A Zn atom (neighbours O at 1.93, 1.96, 1.97 and 2.09 Å; nearest metal In at 3.00 Å; 2.29 Å from the defect) at interstitial H (charge +1; as a hydroxyl; nearest metals Zn at 2.3 Å, Ga at 2.4 Å, Zn at 2.8 Å, Zn at 2.9 Å and Zn at 3.1 Å) in a-InGaZnO$_4$ at a low density of 5.53 g/cm³ was studied in HSE06 on r2SCAN geometries (remark: such values missed their lab check; a learned potential made the glass), where its zinc-67 quadrupolar coupling C_Q equals 25.4 MHz and its asymmetry η$_Q$ of the quadrupole coupling tensor equals 0.78.